* LaIrSi3 in I4mm, r2SCAN structure: DFT (PBEsol) average Fermi velocity 5.95 ×10⁵ m/s
* gaseous GaH(PH3), name: hydrido(phosphine)gallium: binary-encounter-Bethe (BEB) theory on Hartree-Fock orbitals with an ωB97M-V threshold (remark: not checked against measurements) electron-impact TICS at 50 eV 9.05 Å², electron-impact TICS at 70 eV 9.02 Å², electron-impact TICS at 100 eV 8.38 Å², electron-impact TICS at 200 eV 6.34 Å², electron-impact TICS at 500 eV 3.72 Å², electron-impact TICS at 1000 eV 2.30 Å²
* wurtzite ZnO with Sc on 4.17% of the cation sites and compensating vacancies on 2.08% of the cation sites, stress-free, one quasi-random Zn45Sc2O48 cell, uniform polarization reversal through the layered hexagonal structure: r²SCAN+rVV10 (remark: this method missed its lab check; real films switch at far lower fields) Ec (intrinsic, max. path slope, forward) 13.0 MV/cm, intrinsic coercive field from the maximum slope of the switching path, backward 13.5 MV/cm
* wurtzite AlN co-doped with Ca (16.7% of cation sites) and Ti (16.7% of cation sites), (0001) film at +3% biaxial strain, one quasi-random Al32Ca8Ti8N48 cell: r²SCAN+rVV10 (remark: this method missed its lab check) ε∞ (E ⊥ c) 5.24, ε∞ parallel to c 5.45